Simulation summary

crystal, space group, case, method, remark, result
(001) rutile hafnium(IV) oxide surface, -, slab thickness = 8.0 Å, PBEsol, -, surface energy γ 2.2 J/m^2
YInHf2O7, C2, -, PBEsol, -, mean high-frequency relative permittivity 3.813; orientationally averaged refractive index in the long-wavelength limit 1.953
(11-20) Al₃NiPt surface, P3m1, slab thickness = 4.1 Å, PBE, -, surface energy γ 1.5 J/m^2
Pt₂SnS₆, C2/m, -, PET-OMAD-S+D3(BJ) (machine-learned potential), doubtful: it relaxed to a cell whose proportions differ from the given one's by over 8%, min. optical phonon freq. at Γ (imag. as negative) 59.08 cm-1
LaZn₂, Fd-3m, "Hᵢ⁰, 24-atom simulation cell", PBE, -, largest host-atom relaxation distance 0.189 angstrom
GaInAg₂Te₄, I-4, -, r2SCAN, -, atomic volume 32 A^3/atom
In₄La₃Ge, I4/mcm, -, PET-OMAD-S (machine-learned potential), -, atomic volume 27 A^3/atom
(010) ordered Ta₀.₅Nb₀.₅P surface, Pmm2, slab thickness = 14.9 Å, SevenNet-0 (machine-learned potential), -, surface energy γ 2.1 J/m^2